hydroxylated (0001) surface of hexagonal La2O3 with 10.0 OH groups per square nanometer, band of the symmetric Hf-O stretch of O bonded to Hf and three La (mixed with the La-O stretch of O bonded to Hf and three La; one mode per cell) at the reacting site after the step O-H* + O-HfCl3* → (O)2HfCl2* + HCl (earlier: HfCl4 binds at O-H and loses Cl as HCl), 1.2 nm² cell by r²SCAN+rVV10 (remark: not checked against measurements; one of several forms of this termination; the product may have lower forms) => infrared intensity (per cell, field normal to the surface) 62 km/mol
amorphous Ga-Zn mixed oxide with a molar Ga-to-Zn ratio of 2:1, Ga atom (bonded to 4 O at 1.81 to 1.87 Å) (the 3rd highest in coupling of 4 such), defect-free, quenched sample 6 by HSE06 on r²SCAN geometries (remark: such values missed their lab check; a learned potential made the glass) => quadrupole coupling C_Q of ⁷¹Ga -14.1 MHz